Formula  Symmetry  System  Functional  Volume per atom [Å^3/atom]
tetragonal Cu4TiS4  I-42m, tetragonal  -4.5% biaxial strain parallel to (001)  PET-OMAD-S+D3(BJ) (machine-learned potential)  15.4
monoclinic In7N2P3As2  Cm, monoclinic  -1.5% biaxial strain parallel to (010)  PBEsol  22.2